Simulation summary

Q: What does DFT (LDA) give for HfGeO4(100) in P4/nbm, no. 125 (12.7-Å-thick slab)?
A: The electron affinity (EA) is 4.23 eV.

Task: estimate the DFT-HSE06 result for the (001) surface of Rb2TiBr4I2 in C2/m (12.4 Å film).
Answer: electron affinity (EA) 4.14 eV